DFT results

Br-precovered Mo(110) (5.3 Br per nm²) with adsorbed (CH₃)₃CNH₂, in-plane cell area 1.12 nm²
functional: optB88-vdW//rev-vdW-DF2
remark: the same calculation in rev-vdW-DF2 missed its lab check on clean surfaces; the layer rearranges into a higher form than its reference, and a lower one may exist
adsorption energy (negative if bound): -1.07 eV
change in adsorption energy from the clean surface (positive if weaker): 0.33 eV